DFT results

InSc7N8 (space group #12), -1% isotropic strain within the (010) plane
functional: r2SCAN+D3(BJ)-ATM
hole mass (harmonic mean over directions): 0.429 m_e
energy relative to the unstrained cell: 3.536 meV/atom
mean in-plane stress, positive in tension: -5.008 GPa

CdPb2Se3 (space group #71)
functional: DFT (PBE)
remark: doubtful: the gap is so narrow that the bands may be inverted
electron effective mass: 0.16 electron masses

V2Co3PtSi2 (space group #6)
functional: r2SCAN meta-GGA
volume: 12.2 Å³ per atom

Ba2NiWO6 (space group Fm-3m), +6.75% shear strain between [110] and [001]
functional: MACE-MPA-0 (machine-learned potential)
energy relative to the unstrained cell: 16.24 meV/atom
shear stress: 5.618 GPa

NbMo3N4 (space group P2/m)
functional: DFT (PBE)
density of states within about 0.2 eV of the Fermi level: 0.492 states/eV per atom

YCl (space group F-43m)
functional: r2SCAN+D3(BJ)
mean Fermi velocity: 2.040 10⁵ m/s
energy relative to the R-3m structure: 541.4 meV/atom

CuSe (space group Cmcm), +1.6% biaxial strain in the (001) plane
functional: vdW-DF-C09
density of states within about 0.4 eV of the Fermi level: 0.430 states/eV per atom
energy relative to the unstrained cell: 6.107 meV/atom
mean in-plane stress, positive in tension: 2.803 GPa

Sc2Ba3O6 (space group #139)
functional: DFT (PBEsol)
lowest optical phonon at the zone centre (negative if imaginary): 67.57 cm⁻¹